DFT results

We ran r2SCAN meta-GGA on the (10-11) surface of MnAuS2 [P63/mmc] and found that its work function is 5.05 eV. When W₃Te₃Se₂S [Pnnm, no. 58] is calculated with r2SCAN+rVV10, the shear modulus is 33 GPa and the Young's modulus is 79 GPa. When ScPd₇ [Cmmm, no. 65] is calculated with r2SCAN meta-GGA, the bulk modulus is 171 GPa. We ran HSE06 hybrid DFT on HfSb₂O₅ [Pbcn, no. 60] and found that its volume is 15.8 Å³/atom. When Mn2FeRh4Sb [I4/mmm] is calculated with r2SCAN meta-GGA, the net moment is 1.84 μB/atom. When Ba2Fe2O5 [P4/mmm] is calculated with HSE06 hybrid DFT, the net moment is 0.00 μB/atom. We ran r2SCAN+rVV10 on NaCl-type tin selenide(110) and found that its surface energy is 0.36 J/m2. When Cd₂Sb₃I [C2/c, no. 15] is calculated with r2SCAN+rVV10, the bulk modulus is 31 GPa. We ran r2SCANh on LiAcMg₇Zn₁₅N₁₆ [P3m1, no. 156] and found that its energy of formation is -0.35 eV/atom. We ran r2SCAN+rVV10 on RbNaIn₂Te₄ [P4/mcc, no. 124] and found that its volume is 33.2 Å³/atom. When K2BiS2 [P-1] is calculated with an optimally tuned hybrid (PBE-based), the tuned share of exact exchange at short range is 30.3 % and the spread of the Wannier function that it's tuned on is 2.09 Å². When Cs4Ta2Ni3Zn2As7 [P-4m2] is calculated with r2SCAN+rVV10, the bulk modulus is 36 GPa. When WSi [Pnma, no. 62] is calculated with r2SCAN meta-GGA, the bulk modulus is 234 GPa. We ran r2SCAN meta-GGA on Tb₆Pt₄Sn₃ [I4/mcm, no. 140] and found that its bulk modulus is 73 GPa. When BaCa₂H₅F [P6̄2m, no. 189] is calculated with r2SCAN meta-GGA, the volume is 14.4 Å³/atom. When Hf₄PdAu [Cmmm, no. 65] is calculated with r2SCAN meta-GGA, the net moment is 0.00 μB/atom. We ran r2SCAN+rVV10 on a neutral vacant Te site in Ca₉Sb₂Te₆ [P3̄1m, no. 162] (tellurium-rich environment) and found that its defect formation energy is 4.27 eV. We ran r2SCAN+U on RbNi₂AlO₆ [R3̄, no. 148] and found that its net moment is 0.00 μB/atom. We ran r2SCAN meta-GGA on ThMn₂B₂C(114) [I4/mmm, no. 139] and found that its work function is 3.48 eV. We ran r2SCAN+D4 on Sc₃Bi₂Br₂ [R3̄m, no. 166] and found that its net moment is 0.00 μB/atom. We ran r2SCAN+rVV10 on Rb₅Li₄CuMg₂Zn₃TeS₉ [P1, no. 1] and found that its bulk modulus is 33 GPa. We ran HSE06 hybrid DFT on Al₂Nb₃SeI₁₃ [P1, no. 1] and found that its calculated least direct gap is 1.30 eV and its calculated band gap with spin-orbit coupling is 1.21 eV. When Cs₂UO₄ (cesium uranate) [Cmmm, no. 65] is calculated with HSE06 hybrid DFT, the calculated band gap is 3.82 eV. When La₂NiN [Cmcm, no. 63] is calculated with r2SCAN meta-GGA, the shear modulus is 36 GPa and the Young's modulus is 94 GPa. We ran r2SCAN meta-GGA on NiIr₂O₆(101̄1) [P321, no. 150] and found that its surface energy is 1.79 J/m2. When ZnAl₂SnN₄ [I4̄, no. 82] is calculated with r2SCAN meta-GGA, the energy of formation is -0.85 eV/atom. When Mn₂Fe₉Hg₃ [P4/mmm, no. 123] is calculated with r2SCAN meta-GGA (remark: the magnetic order is undecided), the net moment is 0.00 μB/atom. When stannite-type copper magnesium tin selenide is calculated with r2SCAN+rVV10, the energy of formation is -0.60 eV/atom. When the (130) surface of CaSc3O5 [Cmcm] is calculated with r2SCAN meta-GGA, the work function is 2.31 eV. We ran r2SCAN meta-GGA on YHf₇S₁₂ [C2/m, no. 12] and found that its bulk modulus is 80 GPa. When Na₂SnO₃ (sodium stannate) [C2/c, no. 15] is calculated with r2SCAN meta-GGA, the density is 4.90 g/cm³, the energy above competing phases is -107 meV/atom and the cohesive energy is 4.25 eV/atom. When MgAl₂SiC₃ [Pnma, no. 62] is calculated with r2SCAN meta-GGA, the net moment is 0.00 μB/atom.